r2SCAN gives LuFeNO [P4/mmm] a lowest optical phonon at the zone centre (negative if imaginary) of 70.42 cm⁻¹.
PBEsol gives GeS2 [I-42d] (+2.4% biaxial strain in the (110) plane) a lowest optical phonon at the zone centre (negative if imaginary) of 82.70 cm⁻¹.
PET-OMat-S (machine-learned potential) gives Au2Cu3 [#139] (at 3 GPa) a lowest optical phonon at the zone centre (negative if imaginary) of 80.63 cm⁻¹.
PET-OMat-S (machine-learned potential) gives CaAgIn [I4/mmm] a lowest optical phonon at the zone centre (negative if imaginary) of 61.87 cm⁻¹.
LDA gives TiZnAl [#187] (on the lattice of TiZnGa) a lowest optical phonon at the zone centre (negative if imaginary) of 115.0 cm⁻¹.
r2SCAN gives NaLiSc2Te4 [#82] a lowest optical phonon at the zone centre (negative if imaginary) of 40.54 cm⁻¹, a mean electronic relative permittivity of 5.053, a long-wavelength refractive index (mean over directions) of 2.248 and a birefringence (extraordinary less ordinary index) of 0.047.
rVV10 predicts that Pt2Se3Te [#156] has a lowest optical phonon at the zone centre (negative if imaginary) of 33.43 cm⁻¹.
PBEsol gives CaZrN2 [#166] (at 4.5 GPa) a lowest optical phonon at the zone centre (negative if imaginary) of 160.2 cm⁻¹, a mean lattice thermal conductivity at 300 K of 17.94 W/(m K), a lattice thermal conductivity across the c axis at 300 K of 20.46 W/(m K), a lattice thermal conductivity along the c axis at 300 K of 12.90 W/(m K) and a mean lattice thermal conductivity at 300 K with a single isotope of each element of 18.61 W/(m K).